Formula & Space group & Method & MCA constant [MJ/m³] & Magnetocrystalline anisotropy (MCA) [meV per magnetic atom] \\
\hline
TaFeRhAl & F-43m & r2SCAN + SOC & -1.14 & -0.40 \\